First-principles data

a 2-atom Al cluster on α-cristobalite SiO2(101) with 2.4 OSiMe3 and 2.4 OH per nm², lowest form found, unreacted with the surface; rev-vdW-DF2 (remark: the same calculation in r2SCAN+rVV10 missed its lab check; may include a change of the surface itself; an atom lies within the surface); formation energy per metal atom (reference: bulk metal) 2.28 eV; average energy per atom needed to remove all atoms of the cluster from the surface to vacuum as free atoms 1.07 eV
Co_3/m-WO3(001) (clean surface), lowest total energy among the structures sampled, no cluster-surface reaction; r2SCAN+rVV10 (remark: this method missed its lab check; may include a change of the surface itself; the reference is hcp Co, though this method puts fcc lower); formation energy per metal atom (reference: bulk metal) 1.21 eV